Computed values

intermetallic CrPt<sub>4</sub> (C2/m, #12), Au on the Pt site (AuPt) (site 1 of 2), 1 in every 24 substituted by PET-OMat-S (machine-learned potential) → energy of substitution 0.44 eV
In3Ga4P3As4 (Cm), Se substituting for P (site 2 of 3), 1 in 9 by HSE06 → calculated HOMO-LUMO energy gap ΔE<sub>HL</sub> 0.000 eV